DFT results

- TaV2C in C2/m: DFT (r2SCAN) density 9.61 g/cc, energy above the convex hull of competing phases 153 meV/atom, E_coh 6.57 eV per atom, density of states at the Fermi level 0.56 per eV per atom
- ThNF in R-3m: DFT (r2SCAN) density 9.34 g/cc, energy above the convex hull of competing phases -121 meV/atom, E_coh 7.00 eV per atom
- Ca2AgTaO6 in P21/m: DFT (r2SCAN) density 5.99 g/cc, energy above the convex hull of competing phases 62 meV/atom, E_coh 5.68 eV per atom
- Ti3B3N in Cmcm: r2SCAN+rVV10 density 4.81 g/cc, energy above the convex hull of competing phases 19 meV/atom, E_coh 6.81 eV per atom, density of states at the Fermi level 0.28 per eV per atom